Simulation summary

With PBEsol, we obtain for the Ti2GaN (10-10) surface (P6_3/mmc, hexagonal) (12.9-Å-thick slab) a surface energy γ of 2.8 J/m^2.